Computed values

* PdPtTe4 [P2_1/c, no. 14], V_{Pd}[0] center, supercell size: 24 atoms, reference: pure elements: optB88-vdW (remark: doubtful: it includes the strain energy of another functional's geometry) formation energy 0.38 eV
* Ge9Sn2Si [Cm, no. 8]: PET-OMAD-S (machine-learned potential) shear modulus (Hill average) 33.19 GPa, Young's modulus (Hill average) 83.85 GPa, highest zone-centre vibration of the computed cell 367.8 cm⁻¹, energy of mixing from Ge3Si and Ge3Sn in the Cm structure 5.144 meV/atom, Poisson's ratio (Hill average) 0.263, Vickers hardness (empirical estimate) 5.011 GPa
* NbTaLi2O6 [R3, no. 146], Hg_{Li} center (site 1 of 2), 1 in every 8 substituted: PBE substitution energy 5.97 eV
* Ga3P2As [I-4m2, no. 119], (100) facet, 7.8 Å slab: PET-OMat-S (machine-learned potential) surface energy 0.66 J/m²
* SnGe13Si2 [P3m1], neutral Sn vacancy, 64-atom cell, from the pure elements: r2SCAN (remark: doubtful: it includes the strain energy of another functional's geometry) formation energy 2.34 eV
* Ru2LaAs2 [I4/mmm, no. 139], (100) facet, 6.3 Å slab: PBEsol density of states within about 0.2 eV of the Fermi level 0.765 states/eV per atom
* ordered Hf0.5Zr0.5H2 [Imma, no. 74], Nb_{Zr} center (site 2 of 2), 1 in every 4 substituted: r2SCAN density of states within about 0.4 eV of the Fermi level 0.267 states/eV per atom
* GaBi, (110) film, about 9 Å thick, with P for the outermost Bi: PBEsol theoretical band gap 0.00 eV